compound & space group & system & theory & remark & result \\
\hline
a-In-Ga-O (cation ratio In:Ga = 1:1) & - & O vacancy holding one H (charge 0; as H on metal; the missing O was bonded to 1 In and 2 Ga; nearest metals Ga at 2.0 Å, Ga at 2.3 Å, In at 2.4 Å, In at 2.7 Å and In at 3.5 Å) & r2SCAN & not checked against measurements; a learned potential made the glass; this form is never the stable one in HSE06 & second-moment width √M$_{2}$ of the full In, Ga and H ESR hyperfine envelope 287.5 mT; standard deviation of the complete electron paramagnetic resonance line shape from hyperfine coupling to all indium, gallium and hydrogen nuclei but the single largest contributor 28.0 mT; spin participation number divided by the number of atoms in the cell (N ≈ 180) 0.043 \\
4H-SiC & - & (Al$_{Si}$ + Mg$_{Si}$) complex, 4H polytype, charge 0, spin 3/2, on the hexagonal site of Si and the quasi-cubic site of Si, about Cs symmetry, nucleus: C with 2 Si at 1.83 Å, 1 Al at 1.96 Å and 1 Mg at 2.10 Å, with the most spin & HSE06 & - & smallest-magnitude principal value of the ¹³C hyperfine tensor -3.91 MHz; ¹³C hyperfine tensor eigenvalue with the second-largest absolute value -4.79 MHz; ¹³C hyperfine tensor eigenvalue with the largest absolute value 44.6 MHz; core-polarization contribution to the ¹³C isotropic hyperfine coupling constant -20.3 MHz \\
(0001) face of wurtzite-structure ZnO after hydroxylation, carrying 5.6 OH bridges per nm² & - & Cl atom (bonded to B, and to Zn of the surface; one of 2 alike) of intact adsorbed BCl3, coverage 0.92 × 10¹⁴ cm⁻² & PBEsol ΔSCF on r²SCAN+rVV10 geometries & not checked against measurements; the slab has an unscreened polarization field; at best metastable, as a reacted form is lower; a bond of the surface opens & E$_{B}$(Cl 2p3/2) − E$_{B}$(Cl 2p3/2, Cl bonded to B in BCl$_{3}$ gas) -5.13 eV \\
Ni-decorated Σ3(111)/[1-10] coherent twin GB in fcc-Rh & - & Rh-site substitution, solute areal density 3.2 nm⁻² & PBEsol + Landauer transport & the same calculation in r2SCAN missed its lab check on pure metals' clean boundaries; what a magnetic solute adds depends strongly on the functional; the functionals differ on the solute's moment; may not be converged; its magnetic state is unsure & RA_↑ 0.294 fΩ m²; RA of the spin-down channel alone 0.294 fΩ m² \\
GeTe & R3m & polar rhombohedral, (0001) plane sheared in the [-12-10] direction, all other stresses relaxed to zero & r2SCAN & past the peak, where the crystal may have given way & true stress in shear at 6.1% strain 0.75 GPa \\
amorphous InGaZnO_x (In/Ga/Zn molar ratio 1/3/6) & - & Zn atom (bonded to 5 O; to 6 O without the defect; 3.46 Å from the defect) at an O vacancy with one H 2.4 Å away (charge -1; as H on metal; the missing O was bonded to 2 In, 1 Ga and 1 Zn; the metals nearest to the vacant site are In at 1.7 Å, Ga at 1.9 Å, Zn at 2.3 Å, In at 2.6 Å and Zn at 3.4 Å) & HSE06 on r²SCAN geometries & such values missed their lab check; a learned potential made the glass; it may ionize in a larger cell; metals trap two of the electrons, and in HSE06 such forms are almost never as stable as charge +1 & ⁶⁷Zn quadrupole coupling constant (C_Q) -18.8 MHz \\
β-Si$_{3}$N$_{4}$(0001) surface terminated with 6.0 NH$_{2}$ and 6.0 NH per nm² & - & band of the bend of NH bonded to two Si (mixed with the torsion of NH2 bonded to Si; the lower in wavenumber of 2 such; one mode per cell) at the reacting site after the step N-H* + HfCl4 → N-HfCl3* + HCl, supercell cross-section 1.5 nm² & PBEsol & such values missed their lab check in r2SCAN+rVV10; the product may have lower forms & harmonic wavenumber 689 cm^-1 \\
amorphous Ga-Zn oxide (Ga:Zn = 1:2) & - & Zn atom (bonded to 4 O; 3.49 Å from the defect) at an O vacancy (charge 0; the missing O was bonded to 1 Ga and 3 Zn; nearest metals Zn at 1.4 Å, Ga at 1.7 Å, Zn at 2.5 Å, Zn at 2.7 Å and Zn at 2.8 Å) & r2SCAN & not checked against measurements; a learned potential made the glass; with the core hole its sign may differ & Zn 1s XPS binding energy shift (initial-state approximation) referenced to the mean of all Zn sites in the defect-free film 0.11 eV; ΔE$_{B}$(Zn 1s, initial state) with respect to the same site in the defect-free cell -0.15 eV \\
a-InGaZnO$_{4}$ with 6.9 surface OH sites per nm² & - & band of the Ga-F stretch of F bonded to Ga and W (mixed with the W-O stretch of OH bonded to Ga and W; one mode per cell) at the reacting site before the step O-WF5* + H2O → O-WF4(OH)* + HF (earlier: WF6 binds at O-H and loses F as HF), supercell cross-section 1.2 nm² & rev-vdW-DF2 & one small patch, and a learned potential made the glass & mean bond distance of the stretching bonds 1.968 Å \\
gas-phase dissociation Mg(OiPr)2 → Mg(OiPr) + OiPr & - & - & PBE0-D3(BJ)//ωB97X-D3(BJ) & not checked against measurements & bond dissociation energy at 0 K 3.81 eV \\
cristobalite-like GeSe2 & I-42d & Mn on Ge's site, with the pure elements as reservoirs & r²SCAN+rVV10 with HSE06 band edges & not checked against measurements & formation energy with the Fermi level at midgap -0.27 eV; equilibrium charge state for a mid-gap Fermi level -1 e \\
amorphous In-Ga-Zn oxide (In:Ga:Zn = 4:1:1) & - & H atom (neighbours In at 1.95 Å (which has 5 O), In at 2.03 Å (5 O); nearest O at 2.72 and 2.76 Å) at an O vacancy holding two H (charge +2; as one H on metal and a hydroxyl; the missing O was bonded to 4 In; nearest metals In at 2.1 Å, In at 2.3 Å, In at 2.5 Å, In at 2.6 Å and Ga at 3.3 Å) & r2SCAN & such values missed their lab check, which had only other elements; a learned potential made the glass & C_Q (e²qQ/h) of ²H -0.025 MHz; asymmetry parameter η of the electric field gradient tensor 0.64 \\